Computed values

Q: What does r2SCAN meta-GGA give for phosphorus diffusion along the Σ9 (114)[1-10] symmetric tilt grain boundary in bcc Mo (remark: this method missed its lab check)?
A: The energy of the substitutional P above the most stable state of P there is 0.00 eV and the energy of the P interstitial or interstitialcy above the most stable state of P there is 0.23 eV.

Task: estimate the r2SCAN meta-GGA result for P diffusion along the [1-210] symmetric tilt boundary with a (10-13) boundary plane in hcp Ru (remark: this method missed its lab check).
Answer: energy of the substitutional P above the most stable state of P there 0.00 eV, energy of the pair of substitutional P and a vacancy on Ru sites above the most stable state of P there 1.38 eV and energy of the P interstitial or interstitialcy above the most stable state of P there 0.26 eV

Q: What does RPBE give for phosphorus grain boundary diffusion in fcc iridium at the Σ9 (221)[1-10] symmetric tilt GB (remark: the same calculation in r2SCAN missed its lab check)?
A: The energy of the substitutional P above the most stable state of P there is 0.56 eV, the energy of the pair of substitutional P and a vacancy on Ir sites above the most stable state of P there is 1.36 eV and the energy of the P interstitial or interstitialcy above the most stable state of P there is 0.00 eV.